| crystal | system | method | remark | electric quadrupole coupling constant C_Q of the O-17 nucleus [MHz] | asymmetry parameter η of the electric field gradient tensor |
|---|---|---|---|---|---|
| a-InGaZnO₄ (low density, 4.75 g/cc) | O atom (bonded to 1 In and 2 Zn; 4.00 Å from the defect) at an O vacancy (charge 0; the missing O was bonded to 3 In; nearest metals In at 1.9 Å, In at 2.0 Å, In at 3.0 Å, Zn at 3.3 Å and In at 3.6 Å) | r2SCAN | such values missed their lab check; a learned potential made the glass; the sign means little, as η is near 1 | -3.92 | 0.99 |